First-principles data

formula; symmetry; system; functional; result
cubic sodium auride; No. 225; -; DFT-PBE; "theoretical density 6.61 g/cm3; energy relative to competing phases 189 meV per atom; cohesive energy 2.20 eV per atom"
monoclinic Ir₂P₂SeS; No. 4; -; DFT-HSE06; theoretical smallest direct gap 2.90 eV
rhombohedral Lu₂Ni₁₄As₃; No. 160; -; DFT-r2SCAN; formation energy per atom -0.33 eV per atom
orthorhombic TiP₂S₆; No. 43; -; G0W0 with the Bethe-Salpeter equation (from r2SCAN); "theoretical optical band gap (G0W0-BSE) 2.04 eV; lowest G₀W₀-BSE excitation energy at Q = 0 2.06 eV; theoretical exciton binding energy included in the optical gap 0.58 eV"
BaSe11O23; Pm; -; r2SCAN+rVV10; magnetic moment per atom 0.00 μ_B/atom
orthorhombic Nb₂IrB₂; No. 65; spin-restricted; DFT-PBE; cell volume per atom 12.1 Å³/atom
trigonal VMn₂H₂; No. 164; -; DFT-PBEsol; "theoretical density 7.08 g/cm3; density of states at the Fermi level 0.54 per eV per atom"
Y5Sb3; P63/mcm; -; DFT-PBE; "maximum local moment m_max 0.07 Bohr magnetons; magnetization 0.02 T; magnitude of the spin polarization at the Fermi level 4 %; energy of the lowest non-ferromagnetic order relative to the ferromagnetic state 1 meV per magnetic atom"
hexagonal yttrium fluoride; No. 194; -; DFT-r2SCAN; magnetic moment per atom 0.00 μ_B/atom
tetragonal CrGeO₄; No. 109; -; r2SCAN+U; energy of the lowest non-ferromagnetic order relative to the ferromagnetic state 30 meV per magnetic atom
orthorhombic W₂Mn₃B₅; No. 38; -; DFT-r2SCAN; magnetic moment per atom 0.77 μ_B/atom
ZrOs2IrBe2; Cmmm; -; DFT-r2SCAN; formation energy per atom -0.29 eV per atom